DFT results

Ga5AlSn [P4/mmm], substitutional In impurity at the Sn site (InSn), on 1 of 4 sublattice sites
functional: PET-MAD-S 1.6 (machine-learned potential)
substitution energy: -0.29 eV